Calculated properties

CoNiAgSb4 (C2/m) / r2SCAN+SOC / density of electronic states g(E) within roughly 0.4 eV on either side of the Fermi level: 0.511 states/eV per atom
Zr3PtNiAgAl3 (P-62m) / DFT-HSE06 / density of electronic states g(E) within roughly 0.4 eV on either side of the Fermi level: 0.355 states/eV per atom
Ti5W3C2N2 (C2) / N12 / density of electronic states g(E) within roughly 0.4 eV on either side of the Fermi level: 0.627 states/eV per atom
Cr$_{4}$Ge$_{2}$CN (P$\bar{3}$m1), spin-unpolarized / v2-sregTM / density of electronic states g(E) within roughly 0.4 eV on either side of the Fermi level: 1.028 states/eV per atom